[DFT (PBEsol)] aluminum sulfide(10-10) surface (R-3c, #167), 5.2-Å-thick slab: computed minimum direct energy gap = 2.993 eV [experiment: bulk Al2S3 (P61): band gap 4.1 eV]
[DFT (PBE)] InAlO3 (R32, #155), neutral In_Al center, 40 atoms/cell: computed largest energy gap near the Fermi level = 2.249 eV, computed occupied-unoccupied gap = 2.249 eV
[rSCAN] Hg4ZnTe5 (Cm, #8), neutral V_Hg center (site 4 of 4), 30-atom supercell, elemental reference states (remark: doubtful: it includes the strain energy of another functional's geometry): E_f = 1.71 eV
[PBE+D3(BJ)] rocksalt zinc oxide(001) surface, 4.3-Å-thick slab: ionization potential (IP) = 5.20 eV [experiment: ZnO (P63mc): ionisation energy 8 eV (approximate)]